rev-vdW-DF2//r²SCAN+rVV10 run on amorphous HfO2 with 6.7 OH/nm², full inhibitor layer of (dimethylamino)dimethyl(3,3,3-trifluoropropyl)silane (bound by SiMe2(C2H4CF3)(NMe2) + H* → SiC5H10F3* + C2H7N), supercell area 1.19 nm², surface density 1.7 molecules per nm² (remark: r2SCAN+rVV10 missed its lab check on layers' densities and losses; one patch of a glass that a learned potential made) finished: average reaction energy per molecule = -1.07 eV